First-principles data

1. TaSnS₄ (space group C2/m), 2D sheet, 3 layers: mBEEF (remark: doubtful) work function 6.02 eV
2. Sc₄ZrRu₅ (space group P4/mmm), (110)-oriented surface, 6.8 Å film: DFT-r2SCAN work function 4.30 eV
3. Ta₄Pt (space group I4/m), (100)-oriented surface, 3.5 Å film: DFT-r2SCAN work function 3.70 eV
4. Pt₂AuZn₆ (space group C2/m), (010)-oriented surface, 7.6 Å film: DFT-HSE06 work function 4.38 eV